crystal	symmetry	case	functional	remark	result
SnGe	P-3m1	(10-10) surface, 11.3 Å film, hydrogen-capped	GGA-PBE	-	calculated electronic band gap 0.00 eV
PtAu	R-3m	(10-10) surface, 4.9 Å film	GGA-PBEsol	-	surface energy σ 1.55 J m⁻²
tetragonal HfTiN2	P4/mmm	(110) slab, t_film = 8.8 Å	GGA-PBEsol	-	surface energy σ 1.61 J m⁻²
monoclinic ZrSnGe4Si2O16	Cm	-	GGA-PBE	-	calculated electronic band gap 2.01 eV
AlBN2	-	2D sheet	r²SCAN	-	valence band maximum below the vacuum level 5.53 eV
δ-hafnium nitride	-	(001) slab, t_film = 4.5 Å	GGA-PBEsol	-	electronic density of states near the Fermi level (within about 0.2 eV) 0.476 states/eV per atom
trigonal In2GaN3	P3m1	neutral Ga self-interstitial (Ga_i), 36-atom cell, chemical potentials of the pure elements	GGA-PBEsol	doubtful: it includes the strain energy of another functional's geometry	E_form 2.95 eV
hexagonal SrGaGe	P-6m2	-	r²SCAN	-	electronic density of states near the Fermi level (within about 0.4 eV) 0.363 states/eV per atom
Pb4Te3Se	Pm-3m	-	MACE-MPA-0 (machine-learned potential)	-	average volume per atom 34.3 Å³ per atom
LaY3O4I4	I4mm	-	PBE+D3(BJ)	-	ρ 5.652 g/cm3; mean NN distance 2.624 angstrom; cell length a 5.615 angstrom; c lattice constant 18.22 angstrom; mean interatomic distance between lanthanum and its 4 nearest neighbouring atoms 2.375 angstrom; mean interatomic distance between yttrium and its 4 nearest neighbouring atoms 2.247 angstrom
tetragonal SnGeO4	I41md	-	GGA-PBEsol	doubtful	εs 16.3
rhombohedral Hf3ZrCN3	R3m	-	PET-OMAD-S (machine-learned potential)	without LO-TO splitting	ω_max(Γ) 631 1/cm